formula & system & method & remark & result \\
\hline
reaction Si3H8* → SiH3SiH2* + SiH3* on Ni-terminated δ-Ni2Si(100) (axes b < a < c) precovered with 13.4 Si per nm² & 1.05 nm² surface supercell & r²SCAN+rVV10//rev-vdW-DF2 & not checked against measurements; the surface itself rearranges & ΔE of reaction with adsorbates at infinite separation -2.05 eV \\
adsorbate-free AlN(10$\bar{1}$0) & reaction Si2Cl6 → SiCl3* + SiCl3* (dissociative adsorption; SiCl3 = trichlorosilyl), surface cell area 0.93 nm² & rev-vdW-DF2//r²SCAN+rVV10 & not checked against measurements & reaction energy relative to the separated reactants -3.05 eV \\
reaction HI* → H* + I* on Ir(111) precovered with 1.9 (Cp) per nm² & 1.61 nm² surface supercell & r²SCAN+rVV10//rev-vdW-DF2 & not checked against measurements; the layer rearranges into a lower form than its reference; the layer has a lower arrangement that the search missed & ΔE of reaction with adsorbates at infinite separation -2.17 eV \\
reaction SiH2I2* → SiH2I* + I* on Si-terminated MnP-type RhSi(011) (axes b < a < c) precovered with 4.4 PF3 per nm² & 1.58 nm² surface supercell & r²SCAN+rVV10//rev-vdW-DF2 & not checked against measurements & ΔE of reaction with adsorbates at infinite separation -0.62 eV \\
decomposition of adsorbed SiH$_3$N(C(CH$_3$)(NCH(CH$_3$)$_2$))(CH(CH$_3$)$_2$) to adsorbed SiH$_2$N(C(CH$_3$)(NCH(CH$_3$)$_2$))(CH(CH$_3$)$_2$) and adsorbed H on Co(0001) & - & RPBE//rev-vdW-DF2 & not checked against measurements; a lower, chelated state may have been missed & ΔE of reaction with adsorbates at infinite separation -1.02 eV \\
Mo(C$_6$H$_6$)$_2$* fragmentation step giving Mo(C$_6$H$_6$)* + C$_6$H$_6$* on an Mo(111) slab & - & optB88-vdW//rev-vdW-DF2 & this method puts whole depositions too far uphill & ΔE of reaction with adsorbates at infinite separation -4.08 eV \\
SiHF* → SiF* + H* step on ZrSi$_2$(021) with Si termination and axes c < a < b & - & RPBE//rev-vdW-DF2 & not checked against measurements & ΔE of reaction with adsorbates at infinite separation -0.57 eV \\
α-AlF$_3$(01$\bar{1}$2) at the pentacoordinated surface site & ligand transfer F* + SiCl2(CH3)2 → Cl* + SiFCl(CH3)2, which hands Cl to a top Al atom (originally bonded to 5 F), surface unit cell of 1.92 nm² & RPBE//r²SCAN+rVV10 & not checked against measurements; the ligand ends on another atom & ΔE$_{reaction}$, most strongly bound state found to noninteracting products 0.46 eV \\